Simulation summary

SevenNet-0 (machine-learned potential) run on NbSiC2 in Cm finished: incompressibility = 200 GPa
r2SCAN run on TiSSe, sheet, +1.5% uniaxial strain in its plane, at right angles to a shortest lattice vector finished: work function φ = 5.5 eV
PBEsol run on AgBiCl4, two-dimensional (2D) nanosheet, +1% uniaxial strain along a shortest lattice vector finished: resulting in-plane strain in the transverse direction = -0.448 %
RPBE run on ScAlN2 in Cm finished: formation energy per atom = -1.5 eV atom⁻¹
PBEsol run on Cd3ZnS2Se2 in Cm finished: hole effective mass (harmonic mean over directions) = 0.250 m_e
PET-OMat-S (machine-learned potential) run on cubic SrTiO3 in Pm-3m, No. 221, -1.6% biaxial strain in the (001) plane finished: energy relative to the unstrained structure = 7.178 meV/atom, average in-plane stress (σ_xx + σ_yy)/2 (tensile > 0) = -6.026 GPa
PW91 run on HgBiSe2S, two-dimensional (2D) nanosheet finished: hole effective mass (harmonic mean over directions) = 1.907 m_e
LDA run on Ni5Cu3In4 in P3m1, No. 156, -2% uniaxial strain along [0001] finished: density of states within about 0.4 eV of the Fermi energy = 0.536 states/eV per atom
PBE run on HgSb3 in Pm-3m, No. 221 finished: calculated E_g = 0.0 eV
SevenNet-0 (machine-learned potential) run on LiBiO3 in R-3c, No. 167 finished: elastic modulus C44 = 59.06 GPa, Poisson's ratio (Voigt–Reuss–Hill average) = 0.278, isotropic aggregate V_P = 4.915 km/s, aggregate shear-wave velocity V_S = 2.727 km/s, Debye temperature from elastic constants = 387.8 K
PET-OMat-S (machine-learned potential) run on In2AlAs2Sb in Imm2, No. 44, -2.4% biaxial strain in the (010) plane finished: mean atomic volume = 29 Å3/atom
PBEsol run on Mo2As2O in R-3m, +1.5% uniaxial strain along [0001] finished: mean atomic volume = 20 Å3/atom
SevenNet-0 (machine-learned potential) run on Co3Sn2Te2 in R-3m, No. 166 finished: mean atomic volume = 19 Å3/atom
PBEsol run on AgCo3 in Pmmm, No. 47 finished: magnetic moment per atom = 1.2 μB per atom
rigid-ion Morse (force field) run on antifluorite Li2O, -0.8% biaxial strain in the (111) plane finished: energy relative to the unstrained structure = 0.794 meV/atom, average in-plane stress (σ_xx + σ_yy)/2 (tensile > 0) = -1.954 GPa
PBEsol run on CdZnSe2 in P3m1, No. 156, +0.5% biaxial strain in the (0001) plane (remark: without LO-TO splitting) finished: ω_max(Γ) = 210 cm⁻¹